Within r2SCAN-D4/SMD//B3LYP-D4, Si–Si bond scission in SiH<sub>3</sub>-SiH<sub>3</sub> (Si cluster model) by aqueous OH⁻ (1 M etchant, 2 more waters treated explicitly, associative channel) (remark: this method missed its lab check) is found to have a Δ‡G at 25 °C (greatest increase from the reactants or any preceding local minimum) of 37.8 kJ mol⁻¹ and a log10 of the reaction rate per bond in 1/s from the Eyring equation at 25 °C with 1 M etchant of 6.2.